Simulation summary

Crystal, Symmetry, Case, Theory, Remark, Result
Cs₂CAs₂, #12, -, r2SCAN+D3(BJ), doubtful, hole mass (harmonic mean over directions) 1.369 m_e
VGa₂PO₈, #81, "m/n superlattice, m = 2, n = 2", PBEsol, -, median energy of the optical transitions 7.891 eV
Y2AuPb, P21/m, -, PET-OMAD-S (machine-learned potential), -, shear modulus (Hill average) 30.49 GPa; Young's modulus (Hill average) 79.74 GPa; highest zone-centre vibration of the computed cell 155.0 cm⁻¹; Poisson's ratio (Hill average) 0.307; longitudinal speed of sound in a polycrystal 3.413 km/s; transverse speed of sound in a polycrystal 1.799 km/s
BiCs₂SbS₄, #160, "m/n superlattice, m = 1, n = 1", PBEsol, -, mean electron mass 0.24 electron masses